With HSE, we obtain for a N atom occupying an O lattice site (N_O) (site 2 of 4) in monoclinic titanium tin oxide Ti3SnO8 (P2, no. 3) (site fraction 1/32) a substitution energy of 5.14 eV. Calculations on Ca3ZnAl3Sn2 (P-62m) with HSE yield a computed band gap Eg of 0.00 eV. Calculations on tetragonal vanadium niobium tungsten oxide VNbW2O10 (P4mm, no. 99) with vdW-DF-cx (remark: doubtful) yield a maximum atom-resolved spin moment of 0.660 Bohr magnetons. Calculations on a Mn atom occupying a Ta lattice site (Mn_Ta) in cubic intermetallic Ta3Ir (Pm-3n, no. 223) (site fraction 1/24) with r²SCAN yield a DOS within ~0.4 eV of EF of 0.528 states/eV per atom, a spin polarisation of the electronic states near the Fermi level of 8.58 %, a total spin moment per cell of 2.107 Bohr magnetons and a maximum atom-resolved spin moment of 3.011 Bohr magnetons. With optB88-vdW, we obtain for a P atom occupying an As lattice site (P_As) (next to 4 Ga) in tetragonal In2Ga2BAs5 (I-4m2, no. 119) (site fraction 1/25) (remark: doubtful: it includes the strain energy of another functional's geometry) a substitution energy of -0.10 eV. Calculations on a neutral Te interstitial in CaLa4Te5 (I4/m) (30-atom cell) with GGA-PBEsol yield a DOS within ~0.4 eV of EF of 0.534 states/eV per atom. With r²SCAN, we obtain for a neutral O interstitial in VGa2O4 (Imma) (28-atom cell) a DOS within ~0.4 eV of EF of 0.185 states/eV per atom, a total spin moment per cell of 0.001 Bohr magnetons and a maximum atom-resolved spin moment of 2.181 Bohr magnetons. Calculations on In substituting for Hg in CsNaHgS2 (Cmme) (1 in 6) with r2SCAN+rVV10 yield a total spin moment per cell of 1 Bohr magnetons and a maximum atom-resolved spin moment of 0.167 Bohr magnetons. With GGA-PBEsol, we obtain for an Al atom occupying a Sn lattice site (Al_Sn) in triclinic Sn2GeTe4 (P-1, no. 2) (site fraction 1/10) a substitution energy of -0.26 eV. Calculations on a (10-10)-oriented surface of trigonal intermetallic Nb4Mo3Ru2 (P-3m1, no. 164) (7.7 Å thick) with GGA-PBEsol yield a workfunction of 4.03 eV. With GGA-PBEsol, we obtain for As substituting for N in δ′-NbN (P63/mmc) (1 in 18) a DOS within ~0.4 eV of EF of 0.243 states/eV per atom. With MS1, we obtain for a sheet of PdF4 (Cmce) (2 layers) a workfunction of 9.46 eV.